1. zinc-blende InP (F-43m), Cr on In's site, neutral, 3 unpaired electrons, 1e20 defects/cm³: HSE06 (partly with r2SCAN force constants) + T-matrix and Boltzmann transport (remark: the same calculation in r2SCAN missed its lab check; leaves out scattering by the defect's spin or reorientation; rough, as its electronic state depends on the k-points; rough, as an atom is too loosely held to be harmonic) mean rate of pure mass-difference scattering of phonons by defects at 0.5 THz 0.013 ns⁻¹, mean rate of pure mass-difference scattering of phonons by defects at 1 THz 0.25 ns⁻¹, mean rate of pure mass-difference scattering of phonons by defects at 1.5 THz 1.8 ns⁻¹, mean rate of pure mass-difference scattering of phonons by defects at 2 THz 9.9 ns⁻¹, mean rate of pure mass-difference scattering of phonons by defects at 3 THz 57 ns⁻¹
2. ZnInGaO4 (R3m), Ta on Zn's site, ordered model, charge +3, no free-carrier scattering, 1e20 defects/cm³: HSE06 (partly with r2SCAN force constants) + T-matrix and Boltzmann transport (remark: the same calculation in r2SCAN missed its lab check on dopants that give free carriers; the real, disordered material conducts heat much less well) mean rate of pure mass-difference scattering of phonons by defects at 1.5 THz 3.0 ns⁻¹
3. 3C-silicon carbide (F$\bar{4}$3m, No. 216), $\mathrm{Cu_{C}}$ defect, neutral defect with 3 unpaired electrons, concentration 1 × 10²⁰ cm⁻³: r2SCAN + T-matrix and Boltzmann transport (remark: this method missed its lab check; leaves out scattering by the defect's spin or reorientation) mean rate of pure mass-difference scattering of phonons by defects at 2 THz 0.25 ns⁻¹, mean rate of pure mass-difference scattering of phonons by defects at 3 THz 1.6 ns⁻¹, mean rate of pure mass-difference scattering of phonons by defects at 4 THz 7.1 ns⁻¹, mean rate of pure mass-difference scattering of phonons by defects at 6 THz 110 ns⁻¹, mean rate of pure mass-difference scattering of phonons by defects at 8 THz 130 ns⁻¹, mean rate of pure mass-difference scattering of phonons by defects at 12 THz 53 ns⁻¹
4. zinc-blende ZnSe (F-43m), C on Zn's site, neutral, 1e20 defects/cm³: HSE06 (partly with r2SCAN force constants) + T-matrix and Boltzmann transport (remark: the same calculation in r2SCAN missed its lab check; from a small supercell, whose images affect the defect strongly) mean rate of pure mass-difference scattering of phonons by defects at 0.5 THz 0.012 ns⁻¹, mean rate of pure mass-difference scattering of phonons by defects at 1 THz 0.23 ns⁻¹, mean rate of pure mass-difference scattering of phonons by defects at 1.5 THz 1.6 ns⁻¹, mean rate of pure mass-difference scattering of phonons by defects at 2 THz 8.8 ns⁻¹, mean rate of pure mass-difference scattering of phonons by defects at 3 THz 46 ns⁻¹
5. zinc-blende InAs (F-43m), Sn on As's site, charge +1, 2 unpaired electrons, no free-carrier scattering, 1e20 defects/cm³: HSE06 (partly with r2SCAN force constants) + T-matrix and Boltzmann transport (remark: the same calculation in r2SCAN missed its lab check on dopants that give free carriers; leaves out scattering by the defect's spin or reorientation; rough, as its electronic state depends on the k-points) mean rate of pure mass-difference scattering of phonons by defects at 0.5 THz 0.0084 ns⁻¹, mean rate of pure mass-difference scattering of phonons by defects at 1 THz 0.23 ns⁻¹, mean rate of pure mass-difference scattering of phonons by defects at 1.5 THz 3.7 ns⁻¹, mean rate of pure mass-difference scattering of phonons by defects at 2 THz 2.3 ns⁻¹
6. β-silicon nitride, $\mathrm{Cd_{Si}}$ defect, defect charge -2, concentration 1e20 cm⁻³, carrier-phonon scattering not included: HSE06 (partly with r2SCAN force constants) + T-matrix and Boltzmann transport (remark: the same calculation in r2SCAN missed its lab check on dopants that give free carriers; this method makes the pure crystal's conductivity far too high) mean rate of pure mass-difference scattering of phonons by defects at 2 THz 1.5 ns⁻¹, mean rate of pure mass-difference scattering of phonons by defects at 3 THz 14 ns⁻¹, mean rate of pure mass-difference scattering of phonons by defects at 4 THz 54 ns⁻¹, mean rate of pure mass-difference scattering of phonons by defects at 6 THz 190 ns⁻¹, mean rate of pure mass-difference scattering of phonons by defects at 8 THz 90 ns⁻¹, mean rate of pure mass-difference scattering of phonons by defects at 12 THz 65 ns⁻¹
7. rutile germanium dioxide (P4$_{2}$/mnm, No. 136), $\mathrm{W_{Ge}}$ defect, defect charge +2, concentration 1e20 cm⁻³, carrier-phonon scattering not included: r2SCAN + T-matrix and Boltzmann transport (remark: this method missed its lab check on dopants that give free carriers) mean rate of pure mass-difference scattering of phonons by defects at 1.5 THz 0.46 ns⁻¹, mean rate of pure mass-difference scattering of phonons by defects at 2 THz 1.8 ns⁻¹, mean rate of pure mass-difference scattering of phonons by defects at 3 THz 22 ns⁻¹, mean rate of pure mass-difference scattering of phonons by defects at 4 THz 130 ns⁻¹, mean rate of pure mass-difference scattering of phonons by defects at 6 THz 46 ns⁻¹, mean rate of pure mass-difference scattering of phonons by defects at 8 THz 31 ns⁻¹
8. B3 aluminum phosphide, $\mathrm{La_{Al}}$ defect, neutral defects at 1e20 cm⁻³: HSE06 (partly with r2SCAN force constants) + T-matrix and Boltzmann transport (remark: the same calculation in r2SCAN missed its lab check; from a small supercell, whose images affect the defect strongly) mean rate of pure mass-difference scattering of phonons by defects at 1 THz 0.76 ns⁻¹, mean rate of pure mass-difference scattering of phonons by defects at 1.5 THz 6.5 ns⁻¹, mean rate of pure mass-difference scattering of phonons by defects at 2 THz 58 ns⁻¹, mean rate of pure mass-difference scattering of phonons by defects at 3 THz 160 ns⁻¹, mean rate of pure mass-difference scattering of phonons by defects at 4 THz 68 ns⁻¹, mean rate of pure mass-difference scattering of phonons by defects at 6 THz 59 ns⁻¹
9. ZnTe (F-43m), Si on Te's site, charge -2, no free-carrier scattering, 1e20 defects/cm³: PBEsol (partly with r2SCAN force constants) + T-matrix and Boltzmann transport (remark: the same calculation in r2SCAN missed its lab check on dopants that give free carriers; the change in the bonds probably reaches beyond the atoms calculated) mean rate of pure mass-difference scattering of phonons by defects at 0.5 THz 0.056 ns⁻¹, mean rate of pure mass-difference scattering of phonons by defects at 1 THz 1.1 ns⁻¹, mean rate of pure mass-difference scattering of phonons by defects at 1.5 THz 8.3 ns⁻¹, mean rate of pure mass-difference scattering of phonons by defects at 2 THz 26 ns⁻¹
10. wurtzite gallium nitride, $\mathrm{Pd_{Ga}}$ defect, neutral defect with 3 unpaired electrons, concentration 1 × 10²⁰ cm⁻³: PBEsol (partly with r2SCAN force constants) + T-matrix and Boltzmann transport (remark: the same calculation in r2SCAN missed its lab check; leaves out scattering by the defect's spin or reorientation) mean rate of pure mass-difference scattering of phonons by defects at 1 THz 0.014 ns⁻¹, mean rate of pure mass-difference scattering of phonons by defects at 1.5 THz 0.079 ns⁻¹, mean rate of pure mass-difference scattering of phonons by defects at 2 THz 0.29 ns⁻¹, mean rate of pure mass-difference scattering of phonons by defects at 3 THz 2.6 ns⁻¹, mean rate of pure mass-difference scattering of phonons by defects at 4 THz 22 ns⁻¹, mean rate of pure mass-difference scattering of phonons by defects at 6 THz 15 ns⁻¹
11. monoclinic gallium oxide, $\mathrm{Si_{O}}$ defect, O site with CN = 3 (two neighbors are tetrahedral Ga), charge 0, Si off-center after relaxation, defect density 1E20/cm3: HSE06 (partly with r2SCAN force constants) + T-matrix and Boltzmann transport (remark: the same calculation in r2SCAN missed its lab check; the longest shear waves are probably too slow) mean rate of pure mass-difference scattering of phonons by defects at 1 THz 0.0022 ns⁻¹
12. alpha-alumina, $\mathrm{H_{O}}$ defect, defect charge -2, 1 unpaired spin, H shifted off its lattice site, akin to an interstitial-vacancy complex, no phonon scattering by electrons or holes, 1E20 defects/cc: PBEsol (partly with r2SCAN force constants) + T-matrix and Boltzmann transport (remark: the same calculation in r2SCAN missed its lab check on dopants that give free carriers; leaves out scattering by the defect's spin or reorientation) mean rate of pure mass-difference scattering of phonons by defects at 2 THz 0.023 ns⁻¹, mean rate of pure mass-difference scattering of phonons by defects at 3 THz 0.11 ns⁻¹, mean rate of pure mass-difference scattering of phonons by defects at 4 THz 0.32 ns⁻¹, mean rate of pure mass-difference scattering of phonons by defects at 6 THz 1.4 ns⁻¹, mean rate of pure mass-difference scattering of phonons by defects at 8 THz 2.6 ns⁻¹, mean rate of pure mass-difference scattering of phonons by defects at 12 THz 14 ns⁻¹
13. zinc-blende GeSi (F-43m), Au on Si's site, ordered model, charge +1, no free-carrier scattering, 1e20 defects/cm³: r2SCAN + T-matrix and Boltzmann transport (remark: this method missed its lab check on dopants that give free carriers; rough, as its electronic state depends on the k-points; the real, disordered material conducts heat much less well; sensitive to a small gap between the defect's levels) mean rate of pure mass-difference scattering of phonons by defects at 0.5 THz 0.057 ns⁻¹, mean rate of pure mass-difference scattering of phonons by defects at 1 THz 1.3 ns⁻¹, mean rate of pure mass-difference scattering of phonons by defects at 1.5 THz 14 ns⁻¹, mean rate of pure mass-difference scattering of phonons by defects at 2 THz 190 ns⁻¹, mean rate of pure mass-difference scattering of phonons by defects at 3 THz 55 ns⁻¹, mean rate of pure mass-difference scattering of phonons by defects at 4 THz 38 ns⁻¹